DFT results

According to optB88-vdW//rev-vdW-DF2, the decomposition of surface-bound CH3I to surface-bound CH3 and iodine adatom on Ir(111) (remark: the same calculation in rev-vdW-DF2 missed its lab check) has an ETS − EIS, with the adsorbed reactant as initial state of 0.59 eV and an ETS relative to the gas-phase reactant of -0.47 eV.